Q: What does transition-state theory on optB88-vdW//r2SCAN+rVV10 give for the reaction O-[C8H11O2Si]* + MoCl5 → O-MoCl4* + [C8H11O2Si]Cl at a full inhibitor layer of trimethoxy(phenyl)silane (bound by SiPh(OMe)3 + H* → SiC8H11O2* + CH4O; 2.1 per nm²) on non-crystalline SiO2 with 4.1 surface OH groups per square nanometer (1.45 nm² cell, gas at 10 Pa) (remark: not checked against measurements; an unconfirmed saddle; one patch of a glass that a learned potential made; the slab has a lower form; with estimated vibrations)?
A: The log10(k/s⁻¹) from the adsorbed state at 400 °C is -4.4.

Task: estimate the transition-state theory on rev-vdW-DF2//r2SCAN+rVV10 result for the reaction RuCpEt(CO)2 → Ru(C5H5)Et(CO)* + CO (RuCpEt(CO)2 = dicarbonyl(cyclopentadienyl)(ethyl)ruthenium) at a full inhibitor layer of acetic acid (bound by AcOH + NH2* → C2H3O2* + NH3; 4.3 per nm²), less one molecule per cell, on amorphous Si3N4 with 4.3×10¹⁴ cm⁻² NH2 and 4.3×10¹⁴ cm⁻² NH (1.16 nm² cell, gas at 10 Pa) (remark: not checked against measurements; an unconfirmed saddle; its edge-sharing tetrahedra may be unusually reactive; one patch of a glass that a learned potential made; the slab has a lower form; with estimated vibrations).
Answer: log10(k/s⁻¹) from the adsorbed state at 250 °C -9.6

Task: estimate the transition-state theory on HSE06-D3(BJ)//r2SCAN+rVV10 result for the reaction Mo(CO)6 → Mo(CO)5* + CO at a full inhibitor layer of 1-octanethiol (bound by OctSH + OH* → C8H17S* + H2O; 4.5 per nm²) on non-crystalline Al2O3 with 7.2 surface OH groups per square nanometer (1.11 nm² cell, gas at 10 Pa) (remark: not checked against measurements; from a constrained structure, not a true saddle; one patch of a glass that a learned potential made; the slab has a lower form; with estimated vibrations).
Answer: log10(k/s⁻¹) from the adsorbed state at 250 °C -32.0